DFT results

r2SCAN+rVV10 predicts that a (110) slab of half-Heusler ZrNiBi (film 6.6 angstroms in thickness) has an average DOS within approximately ±0.2 eV of the Fermi level of 0.665 states/eV per atom.
r2SCAN meta-GGA gives a (110) slab of Ca2RuRhO6 (C2/m) (film 8.9 angstroms in thickness) an average DOS within approximately ±0.2 eV of the Fermi level of 0.283 states/eV per atom, a spin polarization near the Fermi level of 27.85 % and a largest local magnetic moment (spin contribution) of 1.301 μ_B.
HISS gives a (100) slab of CaRh2GaSi (P4/nmm) (film 8.2 angstroms in thickness) an average DOS within approximately ±0.2 eV of the Fermi level of 0.278 states/eV per atom.
r2SCAN meta-GGA gives a (110) slab of Hf5CuZn4 (P4/mmm) (film 9.2 angstroms in thickness) an average DOS within approximately ±0.2 eV of the Fermi level of 0.947 states/eV per atom.
N12 predicts that Ni6In2N (Fm-3m) has an average DOS within approximately ±0.2 eV of the Fermi level of 0.617 states/eV per atom.
r2SCAN+SOC predicts that a (100) slab of LaAuZn2Si (Imm2) (film 12.7 angstroms in thickness) has an average DOS within approximately ±0.2 eV of the Fermi level of 0.446 states/eV per atom.
r2SCAN meta-GGA predicts that the (010) surface of VMoAs4 (Cm) (9.8 Å film) has an average DOS within approximately ±0.2 eV of the Fermi level of 0.434 states/eV per atom.
DFT (PBEsol) gives a (10-11) slab of Au7Ag6 (R-3m) (film 13.9 angstroms in thickness) (remark: doubtful: this method may have relaxed the cell to another structure than the given one) an average DOS within approximately ±0.2 eV of the Fermi level of 0.277 states/eV per atom.
rMS-RPBEl predicts that a (110) slab of RuB (I41md) (film 9.0 angstroms in thickness) has an average DOS within approximately ±0.2 eV of the Fermi level of 0.691 states/eV per atom.
TM predicts that Y3Ag2In (P4/mmm) has an average DOS within approximately ±0.2 eV of the Fermi level of 0.739 states/eV per atom.
r2SCAN meta-GGA gives a (110) slab of AgCu6 (Immm) (film 4.2 angstroms in thickness) (remark: doubtful) an average DOS within approximately ±0.2 eV of the Fermi level of 0.340 states/eV per atom.
DFT (PBEsol) predicts that a thin film exposing the (100) face of RuCoNiAl (slab thickness of about 7 Å) has an average DOS within approximately ±0.2 eV of the Fermi level of 1.291 states/eV per atom, a spin polarization near the Fermi level of -36.41 % and a largest local magnetic moment (spin contribution) of 1.431 μ_B.
MGGAC predicts that a (110) slab of Heusler MgNi2In (film 6.5 angstroms in thickness) has an average DOS within approximately ±0.2 eV of the Fermi level of 0.631 states/eV per atom.
HSE06 hybrid DFT gives a (10-10) film of AuPd2InSn2 (about 12 Å thick (on the ordered crystal's own axes)) an average DOS within approximately ±0.2 eV of the Fermi level of 0.314 states/eV per atom.
mBEEF predicts that NdRuAsO (P4/nmm) has an average DOS within approximately ±0.2 eV of the Fermi level of 0.450 states/eV per atom, a spin polarization near the Fermi level of 49.42 % and a largest local magnetic moment (spin contribution) of 2.779 μ_B.
r2SCAN meta-GGA gives a (010) film of Mn2Rh3Ge (about 13 Å thick (on the ordered crystal's own axes), with Re for the outermost Mn) an average DOS within approximately ±0.2 eV of the Fermi level of 0.493 states/eV per atom, a spin polarization near the Fermi level of 45.14 % and a largest local magnetic moment (spin contribution) of 4.057 μ_B.
r2SCAN+SOC predicts that a (110) slab of ordered Ta0.5Nb0.5W (Fm-3m) (film 4.5 angstroms in thickness) has an average DOS within approximately ±0.2 eV of the Fermi level of 1.247 states/eV per atom.
HSE12s predicts that a (110) slab of RhNi4 (I4/mmm) (film 7.2 angstroms in thickness) (remark: doubtful: the run may have ended in a false, metastable or unconverged electronic or spin state) has an average DOS within approximately ±0.2 eV of the Fermi level of 0.160 states/eV per atom, a spin polarization near the Fermi level of 10.71 % and a largest local magnetic moment (spin contribution) of 1.604 μ_B.
HSE06 hybrid DFT predicts that a (11-20) slab of Zr2B (R3m) (film 4.8 angstroms in thickness) (remark: doubtful: the cells may differ in a second way, such as a distortion that only some of them made, so their differences needn't come from the stated change) has an average DOS within approximately ±0.2 eV of the Fermi level of 0.730 states/eV per atom.
N12 gives Ag5Al2 (R-3m) an average DOS within approximately ±0.2 eV of the Fermi level of 0.276 states/eV per atom.
HSE06 hybrid DFT predicts that a thin film exposing the (100) face of BaIn3Bi (slab thickness of about 7 Å) (remark: doubtful) has an average DOS within approximately ±0.2 eV of the Fermi level of 0.377 states/eV per atom.
DFT (PBEsol) predicts that a (010) slab of La3Pt4Ge2 (C2/m) (film 8.6 angstroms in thickness) has an average DOS within approximately ±0.2 eV of the Fermi level of 0.769 states/eV per atom.
DFT-LDA predicts that a (100) slab of YScSb (P4/nmm) (film 10.7 angstroms in thickness) has an average DOS within approximately ±0.2 eV of the Fermi level of 1.221 states/eV per atom.
r2SCAN meta-GGA predicts that the (001) surface of Mn5Ga6 (Immm) (5.9 Å film) has an average DOS within approximately ±0.2 eV of the Fermi level of 0.528 states/eV per atom and a largest local magnetic moment (spin contribution) of 3.997 μ_B.
HSE06 hybrid DFT gives a (110) slab of HfTiMoNi (P4mm) (film 9.0 angstroms in thickness) an average DOS within approximately ±0.2 eV of the Fermi level of 0.672 states/eV per atom.
HSE06 hybrid DFT gives TiTaAl (P63/mmc) an average DOS within approximately ±0.2 eV of the Fermi level of 0.215 states/eV per atom.
HSEsol predicts that a (110) slab of Pt2Au (I4/mmm) (film 4.0 angstroms in thickness) has an average DOS within approximately ±0.2 eV of the Fermi level of 0.970 states/eV per atom.
HSE06 hybrid DFT predicts that the (11-20) surface of CoPt2Ni3 (P3m1) (5.3 Å film) has an average DOS within approximately ±0.2 eV of the Fermi level of 0.319 states/eV per atom, a spin polarization near the Fermi level of 3.54 % and a largest local magnetic moment (spin contribution) of 2.305 μ_B.
rVV10 predicts that a 2D sheet of MnSnS4 (P2/m) (3-layer) has an average DOS within approximately ±0.2 eV of the Fermi level of 0.159 states/eV per atom, a spin polarization near the Fermi level of 0.56 % and a largest local magnetic moment (spin contribution) of 2.860 μ_B.
r2SCAN meta-GGA gives a (101) slab of MnCo5 (P4/mmm) (film 11.9 angstroms in thickness) an average DOS within approximately ±0.2 eV of the Fermi level of 0.805 states/eV per atom, a spin polarization near the Fermi level of -59.09 % and a largest local magnetic moment (spin contribution) of 3.470 μ_B.
r2SCAN meta-GGA gives a (100) slab of Ti4MoN4 (I4/m) (film 13.2 angstroms in thickness) an average DOS within approximately ±0.2 eV of the Fermi level of 0.439 states/eV per atom.
r2SCAN+rVV10 predicts that a (100) slab of NbW2 (Cmmm) (film 9.6 angstroms in thickness) has an average DOS within approximately ±0.2 eV of the Fermi level of 0.825 states/eV per atom.